Simulation summary

## In4Ga3AlP8 (P-4m2)
rev-vdW-DF2 results
mean electron mass: 0.09 m_e

## CaRhO6Br (P312, no. 149)
PBEsol results
remark: doubtful
mean electron mass: 1.69 m_e

## MgCdZn3O5 (Imm2)
HSE06 results
mean electron mass: 0.27 m_e

## Sr2ZnAsSb (P21/m)
PBEsol results
remark: doubtful: the gap is so narrow that the bands may be inverted
mean electron mass: 0.50 m_e

## lutetium pyrosilicate (Lu2Si2O7) (Fd-3m, no. 227)
PBEsol results
mean electron mass: 1.13 m_e

## scandium indium sulfide ScInS2 (R-3m, no. 166)
PBEsol results
remark: doubtful: the gap is so narrow that the bands may be inverted
mean electron mass: 0.94 m_e

## CsRbCaClI3 (Imm2, no. 44)
r2SCAN results
mean electron mass: 0.36 m_e

## ordered Cs0.5K0.5PO2 (C2, no. 5)
PBEsol results
mean electron mass: 1.17 m_e